Simulation summary

ScAl7N8 (Cm), Li on Sc's site, an ordered alloy by r2SCAN => dNN(Li–N) at q = +3 1.82 Å, off-center displacement of Li (charge state +3) 0.62 Å, dNN(Li–N) at q = 0 1.91 Å, off-center displacement of Li (charge state 0) 0.09 Å, dNN(Li–N) at q = -1 1.93 Å, off-center displacement of Li (charge state -1) 0.15 Å